zinc-blende SiGe in F-43m, germanium vacancy, an ordered alloy, charge -2, spin 1, about D2d symmetry, nucleus: Ge with 4 Si at 2.40 to 2.41 Å, 6.26 Å from the atom with the most spin, mean of 8 alike | HSE06 (remark: a lower, rearranged state exists; the state is in doubt; the isotropic part lacks core polarization) | isotropic hyperfine coupling A_iso of the ⁷³Ge nucleus -0.87 MHz | anisotropic ⁷³Ge hyperfine coupling constant b (A∥ = a + 2b) -0.18 MHz
Ge-I, monovacancy, at the measured lattice, charge -1, spin 1/2, about Cs symmetry, nucleus: Ge with 4 Ge at 2.45 to 2.49 Å, 2.49 Å from the atom with the most spin, mean of 2 alike | HSE06 (remark: probably depends on the cell's size; sensitive to the k-mesh; rough, as it's sensitive to the k-mesh; the isotropic part lacks core polarization) | isotropic hyperfine coupling A_iso of the ⁷³Ge nucleus -5.54 MHz | anisotropic ⁷³Ge hyperfine coupling constant b (A∥ = a + 2b) -2.27 MHz